[DFT-PBEsol] antifluorite Li2S [Fm-3m], (111) surface, 16.5 Å film: electron affinity = 1.22 eV